- monoclinic hafnium(IV) oxide, tantalum at the hafnium position paired with calcium at the hafnium position, charge 0, spin 1/2, about C1 symmetry, nucleus: O with 2 Hf at 2.04 to 2.11 Å, 1 O at 2.12 Å and 1 Ca at 2.35 Å, with the most spin: DD-PBE0 on HSE06 geometries (remark: this charge is never the stable one) ¹⁷O A_iso -44.0 MHz, axial component of the ¹⁷O hyperfine tensor, (A∥ − A_iso)/2 -94.9 MHz, electric quadrupole interaction constant eQV_zz/h of O-17 -10.2 MHz, ∫(ρ↑ − ρ↓) dV over the atom's Voronoi cell 0.595 electrons
- α-aluminum(III) oxide (R-3c, rhombohedral), chromium at the aluminum position, charge +2, spin 1/2, about C1 symmetry, nucleus: O with 1 Cr at 1.82 Å and 3 Al at 1.92 to 2.07 Å, 1.82 Å from the atom with the most spin: PBEsol on HSE06 geometries ¹⁷O A_iso 0.83 MHz, axial component of the ¹⁷O hyperfine tensor, (A∥ − A_iso)/2 -11.9 MHz, ∫(ρ↑ − ρ↓) dV over the atom's Voronoi cell 0.049 electrons
- monoclinic ZrO2 (P21/c), Ru on Zr's site, charge 0, spin 1, about C1 symmetry, nucleus: O with 3 Zr at 2.07 to 2.15 Å, 2.8 Å from the atom with the most spin: DD-PBE0 on HSE06 geometries ¹⁷O A_iso -5.55 MHz, axial component of the ¹⁷O hyperfine tensor, (A∥ − A_iso)/2 -2.23 MHz, electric quadrupole interaction constant eQV_zz/h of O-17 1.71 MHz, ∫(ρ↑ − ρ↓) dV over the atom's Voronoi cell 0.026 electrons
- HfZrO4 (Pc), C on O's site next to N on O's site, polar orthorhombic phase, Hf and Zr in alternate (001) planes, charge 0, spin 1/2, on the O site with 2 Hf and 2 Zr at a mean 2.19 Å and the O site with 2 Hf and 2 Zr at a mean 2.19 Å, about C1 symmetry, nucleus: O with 2 Zr at 2.03 to 2.18 Å and 1 Hf at 2.10 Å, 2.73 Å from the atom with the most spin: DD-PBE0 on HSE06 geometries ¹⁷O A_iso -8.42 MHz, axial component of the ¹⁷O hyperfine tensor, (A∥ − A_iso)/2 -4.07 MHz, electric quadrupole interaction constant eQV_zz/h of O-17 1.47 MHz, ∫(ρ↑ − ρ↓) dV over the atom's Voronoi cell 0.030 electrons